1. AlCu (space group C2/m), Si atom occupying a Cu lattice site, Cu 2a site, β = 125°: r2SCAN + defect scattering theory (remark: not checked against measurements) Δρ0,avg/c in the dilute limit 7.09 μΩ cm per at.%, dρ_0,a/dc (c → 0) 8.24 μΩ cm per at.%, b-axis residual resistivity per atomic percent in the dilute limit 5.80 μΩ cm per at.%, c-axis residual resistivity per atomic percent in the dilute limit 6.10 μΩ cm per at.%
2. GeS2 in the amorphous state, reaction Ge-S + HF → Ge-F + H-S of one molecule with one Ge-S bond, single typical site: bond length 2.26 Å, Ge under attack with 4 S neighbors, departing S with 2 Ge neighbors and a bond angle of 82°: r2SCAN on r2SCAN+rVV10 geometries (remark: barely checked against measurements; a learned potential made the glass; probably about 0.2 eV too low, to judge by coupled cluster on molecules) transition state energy ETS (referenced to the free gas and pristine glass) 1.14 eV, reaction barrier measured from the molecule's most stable state beside the bond 0.99 eV